Q³ α-cristobalite SiO2(101) surface (4.9 SiOH nm⁻²), band of the O-H stretch of weakly hydrogen-bonded OH bonded to Si (the higher in wavenumber of 2 such; one mode per cell) at the reacting site before the step Hf-O-H* + TiCl4 → Hf-O-TiCl3* + HCl (earlier: HfCl4 binds at O-H and loses Cl as HCl, then H2O replaces the grafted group's Cl with OH, releasing HCl (three times)), simulation cell of 1.6 nm² | r2SCAN+rVV10 | bond length averaged over the stretching bonds 0.964 angstrom | interatomic force constant along the bond axis, from the Cartesian Hessian 49.1 eV/Å² | H-bond contact distance between H and O 2.57 angstrom
bare molybdenum (110) substrate, band of the symmetric Mo-O stretch of O bonded to three Mo (one mode per cell) at the reacting site after the step OMe* → O* + CH3* (earlier: OMe is adsorbed alone), simulation cell of 1.1 nm² | r2SCAN+rVV10 (remark: the product may have lower forms) | bond length averaged over the stretching bonds 2.055 angstrom | interatomic force constant along the bond axis, from the Cartesian Hessian 7.9 eV/Å²
amorphous InGaZnO4 with a surface OH density of 6.9 nm⁻², band of the O-H stretch of hydrogen-bonded OH bonded to Ga and In (one mode per cell) at the reacting site before the step O-H* + O-SiH2(NHtBu)* → (O)2SiH2* + tBuNH2 (earlier: SiH2(NHtBu)2 binds at O-H and loses NHtBu as tBuNH2), simulation cell of 1.2 nm² | r2SCAN+rVV10 (remark: one small patch, and a learned potential made the glass) | bond length averaged over the stretching bonds 0.991 angstrom | interatomic force constant along the bond axis, from the Cartesian Hessian 36.2 eV/Å² | H-bond contact distance between H and N 1.88 angstrom
Ge(110) with adsorbed H covering the rest of the surface, band of the antisymmetric B-H stretch of BH2 bonded to two Ge (one mode per cell) at the reacting site after the step B2H6(g) → BH3* + BH3(g) (at two bonded surface atoms (bare Ge and bare Ge)), simulation cell of 1.4 nm² | PBEsol (remark: the product may have lower forms) | bond length averaged over the stretching bonds 1.206 angstrom
bare iridium (111) substrate, band of the antisymmetric C-H stretch of CH3 bonded to N (2 modes per cell) at the reacting site before the step SiMe3* → SiMe2* + Me* (earlier: SiMe3(NMe2) dissociates at its bond to NMe2), simulation cell of 1.0 nm² | r2SCAN+rVV10 | bond length averaged over the stretching bonds 1.096 angstrom | interatomic force constant along the bond axis, from the Cartesian Hessian 29.0 eV/Å²
Si(100)-(2×1), with one H on each dimer atom, band of the antisymmetric C-H stretch of CH3 bonded to N (mixed with the antisymmetric C-H stretch of CH3 bonded to C; the higher in wavenumber of 2 such; 2 modes per cell) at the reacting site after the step Si-H* + Mo(NtBu)2(NMe2)2 → Si-Mo(NtBu)2(NMe2)* + HNMe2, 1.2 nm² cell | r2SCAN+rVV10 (remark: the product may have lower forms) | bond length averaged over the stretching bonds 1.091 angstrom | interatomic force constant along the bond axis, from the Cartesian Hessian 30.4 eV/Å² | relative contribution of the named vibration to the band 76 %
bare ruthenium (0001) substrate, band of the C-C stretch of CH3 bonded to C (2 modes per cell) at the reacting site before the step ZnEt* → Zn* + Et* (earlier: ZnEt2 dissociates at its bond to Et), simulation cell of 1.0 nm² | rev-vdW-DF2 | bond length averaged over the stretching bonds 1.535 angstrom
(0001)-oriented β-Si3N4 with 6.0 NH2 and 6.0 NH surface species per nm², band of the N-H stretch of weakly hydrogen-bonded NH2 bonded to Hf and Si (the lower in wavenumber of 2 such; one mode per cell) at the reacting site after the step N-H* + HfBr4 → N-HfBr3* + HBr, simulation cell of 1.5 nm² | PBEsol (remark: the product may have lower forms) | bond length averaged over the stretching bonds 1.039 angstrom
clean AlN(10-10) slab, band of the antisymmetric C-H stretch of CH3 bonded to N (mixed with the C-H stretch of CH3 bonded to N; the 2nd highest in wavenumber of 3 such; 7 modes per cell) at the reacting site after the step Hf(NMe2)4 → Hf(NMe2)3* + NMe2*, simulation cell of 0.9 nm² | HSE06-D3(BJ) (remark: the product may have lower forms) | bond length averaged over the stretching bonds 1.097 angstrom
hydroxyl-terminated monoclinic HfO2(-111) with 2.3 terminal and 2.3 bridged OH per nm², band of the antisymmetric Mo-O stretch of O bonded to Hf and Mo (one mode per cell) at the reacting site after the step O-MoO2Cl* + H2O → O-MoO2(OH)* + HCl (earlier: MoO2Cl2 binds at O-H and loses Cl as HCl), simulation cell of 1.3 nm² | rev-vdW-DF2 (remark: the product may have lower forms) | bond length averaged over the stretching bonds 1.798 angstrom